| formula | symmetry | theory | volume [Å³/atom] |
|---|---|---|---|
| CaTi2Ir2 | I4/mmm | HISS | 19.2 |